First-principles data

Formula  Space group  System  Theory  Remark  Result
gas-phase oxidative addition of CH3CH2I to W(CO)5 to form W(C2H5)I(CO)5  -  -  ωB97X-D3(BJ)  -  atomic charge of W in the first reactant from Hirshfeld population analysis 0.13 e; bond distance d(C–I) (reactant 2, reacting bond) 2.13 Å; Mayer bond order in reactant 2 of the C–I bond involved in the reaction 1.03; q_Hirshfeld(C) at the reaction site in reactant 2 -0.08 e
hydroxylated m-ZrO2(-111) with 4.5 bridging OH/nm²  -  reaction [C4H8O]H* + MoO2Cl2 → [C4H8O]MoOCl2(OH)* at a full inhibitor layer of butanal (bound by butanal + H* → C4H9O*; 3.0 per nm²), less one molecule per cell,, lateral cell area: 1.33 nm²  optB88-vdW//r²SCAN+rVV10  not checked against measurements  saddle-point energy relative to the isolated reactants 0.05 eV; activation barrier relative to the adsorbed state 2.15 eV; final-state energy with products adsorbed, relative to reactants at infinite separation -0.16 eV
an isolated pair of neutral Cu and Zr atoms  -  lowest electronic state found, head-on collision, by centre-of-mass energy  scalar-relativistic r²SCAN  not checked against measurements; r2SCAN's free Zr atom has a configuration that isn't the lowest in CCSD(T)  closest-approach distance at 1 eV 1.817 Å; closest-approach distance at 3 eV 1.703 Å; closest-approach distance at 10 eV 1.500 Å; closest-approach distance at 30 eV 1.280 Å; closest-approach distance at 100 eV 1.027 Å; closest-approach distance at 300 eV 0.808 Å
amorphous InGaZnO4 of low density (5.24 g/cm³)  -  Zn atom (bonded to 4 O at 1.94 to 2.08 Å), defect-free, quenched sample 8  r2SCAN  such values missed their lab check; a learned potential made the glass  electric quadrupole interaction constant C_Q(⁶⁷Zn) 20.9 MHz; asymmetry ηQ of the quadrupole coupling tensor 0.54
AlF3 adsorbed on Rh(211)  -  -  rev-vdW-DF2  -  nearest surface Rh distance from adsorbate Al 2.53 Å; nearest surface Rh distance from adsorbate F 2.30 Å; longest intra-adsorbate Al-F bond length 1.73 Å
bare Ru(0001)  -  reaction [C2H5O]* + Hf(MeCp)2Me(OMe) → Me* + [C2H5O]Hf(MeCp)2(OMe) (Hf(MeCp)2Me(OMe) = methoxo(methyl)bis(methylcyclopentadienyl)hafnium) at a full inhibitor layer of ethanol (bound by EtOH → C2H5O* + ½ H2; 5.7 per nm²), 1.57 nm² cell  r²SCAN+rVV10  not checked against measurements  final-state energy with products adsorbed, relative to reactants at infinite separation -0.22 eV
reaction Mo(C6H6)* → Mo(cyclo[CCHCHCHCHCH])* + H* on Mo/N-terminated β-Mo2N(001)  -  -  RPBE//rev-vdW-DF2  -  energy barrier for the surface reaction from the adsorbed initial state 0.98 eV
clean Cu(111) surface  -  F atom (bonded to N; one of 2 alike) of intact adsorbed NF2, surface coverage 1.14 nm⁻²  r²SCAN+rVV10  -  bond distance R(F–N) 1.46 Å; height above the topmost non-hydrogen atom of the adsorbate-free surface 2.3 Å
an O vacancy in amorphous In-Ga oxide (In:Ga = 1:1)  -  180-atom sample no. 2  HSE06 + transition-state theory with r²SCAN prefactors  a learned potential made the glass; not checked against measurements; corrected for the glass's own relaxation  Arrhenius activation energy of the defect diffusivity (q = +2, 100–400 °C) 1.18 eV; log10 of the frequency factor D0 for diffusion in cm²/s, charge +2, 100–400 °C -1.7
amorphous Si3N4 functionalized with fluorine at 4.3 atoms/nm² and NH at 4.3 groups/nm²  -  reaction N-H* + MoF6 → N-MoF5* + HF, A = 1.16 nm², P = 10 Pa  transition-state theory on optB88-vdW//r²SCAN+rVV10  not checked against measurements; its edge-sharing tetrahedra may be unusually reactive; one patch of a glass that a learned potential made; the slab has a lower form; with estimated vibrations  Arrhenius desorption energy E_des of the gaseous product, T = 250 °C 0.36 eV; log10 of the desorption rate constant of the gaseous product in s⁻¹ at 250 °C 12.7
ethylenediamine-assisted hydrolysis of the Si–N bond in the silicon nitride cluster model Si(NH2)3-NHSiH3 in aqueous solution  -  3 additional explicit H₂O, etchant at 1 mol L⁻¹, associative reaction path  LC-ωPBE-D3(BJ)/SMD//B3LYP-D4  this method missed its lab check; the change with temperature is unreliable; probably overstates the barrier, as another protonated group would leave first; ωB97M-V's Si-N barriers are far below those from measured etch rates  base-10 logarithm of the per-bond Eyring rate in s⁻¹ at 80 °C and an etchant concentration of 1 mol L⁻¹ 1.5
monoclinic (P21/c) Hf0.5Zr0.5O2 with La on 3.12% of the cation sites, Al on 3.12% of the cation sites and compensating vacancies on 1.56% of the O sites  -  stress-free, one quasi-random Hf15Zr15LaAlO63 cell  LDA  not checked against measurements  total energy difference with respect to the polar Pca2_1 polymorph -25.0 meV per formula unit
CH3Cl adsorbed on Mo(321)  -  -  rev-vdW-DF2  this method missed its lab check on binding energies  Gibbs adsorption energy within the harmonic approximation at 200 °C and 10 Pa 0.22 eV; Gibbs adsorption energy within the harmonic approximation at 300 °C and 10 Pa 0.44 eV; Gibbs adsorption energy within the harmonic approximation at 400 °C and 10 Pa 0.65 eV
OSiO(ads) → SiO(ads) + O(ads) on Ni-terminated δ-Ni2Si(100) (axes b < a < c)  -  -  rev-vdW-DF2  this method missed its lab check  energy barrier for the surface reaction from the adsorbed initial state 0.66 eV
PbTiO3 perovskite  -  (001) film, -1% epitaxial strain, P4mm structure  LDA  not checked against measurements; functionals give different space groups  calculated band-gap energy 1.54 eV
cubic yttrium sesquioxide  -  nickel-on-yttrium substitution, lowest-energy structure taken separately for each charge  r2SCAN  not checked against measurements  lowest of the three principal elastic dipole components, charge +1, Fermi level pinned to the VBM (positive = lattice dilation) -18.4 eV; second-largest principal value of the elastic dipole tensor Pij at q = +1 with the Fermi level at the valence band edge (positive sign for expansion) -18.4 eV; largest principal value of the elastic dipole tensor in charge state +1 with the Fermi level at the VBM (positive for lattice expansion) -15.4 eV
tetragonal (P42/nmc) ZrO2 with Al on 6.25% of the cation sites and compensating vacancies on 1.56% of the O sites  -  clamped to the polar phase's (111) plane at 0% biaxial strain, in its own lowest orientation, one quasi-random Zr30Al2O63 cell  r²SCAN+rVV10  not checked against measurements  direction-averaged optical permittivity 4.96
alpha-quartz silicon(IV) oxide  No. 154  silver-on-silicon substitution  r²SCAN with HSE06 band edges  an unsure finite-size correction  ZPL for capture of a valence-band hole (initial charge state -2) 4.69 eV; lattice relaxation energy for hole capture by the -2 charge state 0.88 eV; ⟨ħω⟩ (h⁺ capture, initial q = -2) 89 meV; lower limit on the Huang–Rhys factor for hole capture by a center of charge -2 9.9; crossing-point barrier for nonradiative multiphonon hole capture by the center in charge state -2 4.15 eV; PL FWHM (300 K, hole capture, initial charge -2) 0.68 eV
a-InZnO (In:Zn = 2:1)  -  O atom (bonded to 4 In; 2.46 Å from the defect) at an O vacancy holding two H (charge +2; as one H on metal and a hydroxyl; the missing O was bonded to 4 In; nearest metals In at 2.1 Å, In at 2.2 Å, In at 2.7 Å, In at 3.1 Å and In at 3.5 Å)  HSE06 on r²SCAN geometries  such values missed their lab check; a learned potential made the glass  ¹⁷O quadrupole coupling C_Q (eQV_zz/h) -1.96 MHz
amorphous In-Ga-Zn oxide (In:Ga:Zn = 2:1:1)  -  In atom (neighbours O at 2.07, 2.11, 2.12, 2.18 and 2.19 Å; nearest metal In at 3.08 Å; 4.95 Å from the defect) at an O vacancy (charge +1; the missing O was bonded to 2 In and 2 Zn; nearest metals Zn at 2.2 Å, In at 2.2 Å, In at 2.3 Å, Zn at 2.5 Å and Zn at 3.5 Å)  r2SCAN  not checked against measurements; a learned potential made the glass; it may ionize in a larger cell; this method's Ga and In couplings were 30 to 70% too small in two measured radicals; the isotropic part lacks core polarization; this form is never the stable one in HSE06  A_iso(¹¹⁵In) 98.0 MHz; ¹¹⁵In A-tensor principal value (smallest by absolute value) 97.0 MHz; principal ¹¹⁵In hyperfine coupling constant of intermediate magnitude 97.0 MHz; principal value of A(¹¹⁵In) with the largest magnitude 101 MHz
Hf(CH3NCH2)(N(CH3)2)3 adsorbed on Hf/N-terminated HfN(100)  -  -  rev-vdW-DF2  this method missed its lab check; the program warned about an electronic state  reaction energy to form it from solid hafnium and gaseous CH4, NH3 and H2 2.24 eV
bare W(110)  -  reaction Hf(NEtMe)4 → Hf(NEtMe)3* + NEtMe* (Hf(NEtMe)4 = tetrakis(ethylmethylamido)hafnium) at a full inhibitor layer of butanal (bound by butanal → C4H7O* + ½ H2; 4.0 per nm²), 1.48 nm² cell, gas at 10 Pa  transition-state theory on optB88-vdW//r²SCAN+rVV10  not checked against measurements; from a constrained structure, not a true saddle; the final products' energy is unknown; the inhibitors move aside, over an unknown barrier; with estimated vibrations  log10 of net reaction events per site per second at 150 °C, disregarding competing reactions -46.8; log10 of net reaction events per site per second at 250 °C, disregarding competing reactions -39.2; log10 of net reaction events per site per second at 350 °C, disregarding competing reactions -34.0
pristine monoclinic HfO2(-111)  -  etch step *HfCl + HCl(g) → *HfCl-Cl + H (on 1 O) (HCl splitting its H-Cl bond; once the site has reacted with 1 HCl), lateral cell area of 1.31 nm²  RPBE//r²SCAN+rVV10  not checked against measurements; a higher saddle may lie on the way; a lower path may exist; the saddle covers only a later part of the step  barrier height measured from the initial state of the reaction path 0.72 eV; ΔETS (relative to the separated reactants) 0.20 eV
gaseous Mo(EtCp)(CO)(NO)  -  name: carbonyl(ethylcyclopentadienyl)(nitrosyl)molybdenum  binary-encounter-Bethe (BEB) theory on Hartree-Fock orbitals with an ωB97M-V threshold  not checked against measurements; its ionization threshold is unsure; Hartree-Fock's electronic state may differ from DFT's  total electron ionization cross section at 50 eV 24.3 Å²; total electron ionization cross section at 70 eV 26.1 Å²; total electron ionization cross section at 100 eV 25.8 Å²; total electron ionization cross section at 200 eV 20.9 Å²; total electron ionization cross section at 500 eV 12.5 Å²; total electron ionization cross section at 1000 eV 7.65 Å²
aqueous cleavage of the Si-O bond of Si(CH3)3-OSi(OH)3 (a cluster model of a silylated oxide or low-k film) by two HF  -  direct mechanism with no adduct intermediate, 3 additional explicit waters, preformed etchant complex at 1 mol/L  ωB97M-V/SMD//B3LYP-D4  this method missed its lab check  effective activation Gibbs energy at 25 °C (maximum rise above the lowest preceding minimum, reactants included) 90.9 kJ/mol; log10 of the pseudo-first-order Eyring rate constant per bond in s⁻¹ at 25 °C and 1 mol/L preassociated etchant -3.1
free-standing defect-free h-BN monolayer with one Pt adatom, at 4% biaxial tensile strain  -  -  RPBE on r²SCAN+rVV10 geometries  the same calculation in r2SCAN+rVV10 missed its lab check  E_sheet + E_free atom − E_sheet+atom at the most stable site 1.30 eV; transition-state energy for penetration relative to the free atom 3.54 eV
Ir(111)-(2×2)-O (θ = 1/4, fcc sites)  -  surface O atom (bonded to Ir, and to C of the adsorbate; 0.8 Å above the adsorbate-free surface's top heavy atom) beside reacted CF2 (split into CF (on Ir and O) and F (on Ir)), surface coverage 0.98 nm⁻²  r²SCAN on r²SCAN+rVV10 geometries  other products may be lower  O Bader charge (ground state) -1.09 e; net Bader charge of the core-ionized oxygen atom, core-hole charge included -0.72 e
TiN(111), with a full layer of O in the places of the next N, and H on one O in three  -  reaction O-H* + TiCl4 → O-TiCl3* + HCl, 0.93 nm² cell, gas at 10 Pa  transition-state theory on r²SCAN+rVV10  this method missed its lab check on sticking probabilities; a structure isn't fully relaxed  log10 of net reaction events per site per second at 150 °C, disregarding competing reactions 4.1; log10 of net reaction events per site per second at 250 °C, disregarding competing reactions 3.5; log10 of net reaction events per site per second at 350 °C, disregarding competing reactions 3.1; log10 of net reaction events per site per second at 450 °C, disregarding competing reactions 2.7
TiSi (titanium monosilicide)  No. 62  (110)-oriented surface, outer planes as cut: Si/Si/Ti/Ti at depths of 0.0/0.3/0.7/1.2 Å, axes: 6.5 × 3.6 × 5.0 Å  optB88-vdW//rev-vdW-DF2  not checked against measurements  work function φ 5.14 eV
cleavage of the Si–O bond in Si(CH3)2(OH)-OSiH3, a molecular model of low-k organosilicate glass, by aqueous HF + H3O⁺  -  direct mechanism with no adduct intermediate, 3 additional explicit waters, preformed etchant complex at 1 mol/L  PBE0-D3(BJ)/SMD//B3LYP-D4  this method missed its lab check  complexation free energy at 25 °C (reactant complex minus separated reactants) 18.0 kJ/mol; ΔG‡ relative to separated reactants (Si–F forming, Si–O breaking, 3 H transfers, 25 °C) 86.2 kJ/mol; Gibbs free energy of the product complex relative to the separated reactants at 25 °C 10.5 kJ/mol
a-InZnO (In:Zn = 5:1)  -  102 O atoms, quenched sample no. 2, free of defects  r2SCAN  such values missed their lab check; a learned potential made the glass  ¹⁷O C_Q magnitude averaged over all sites 2.99 MHz; mean abs(C_Q) of ¹⁷O (30 sites, O–metal CN = 3) 4.48 MHz; mean abs(C_Q) of ¹⁷O (71 sites, O–metal CN = 4) 2.40 MHz
conversion of HCl + Si(OH)3(OAl(OH)2(H2O)) to Si(OH)4 + AlCl(OH)2(H2O) in water  -  1 M undissociated species in pure water, implicit solvent only  ωB97M-V/SMD//B3LYP-D4  checked against only a few measurements  Gibbs free energy of reaction at 25 °C -21.6 kJ/mol; ΔrE (electronic) -13.1 kJ/mol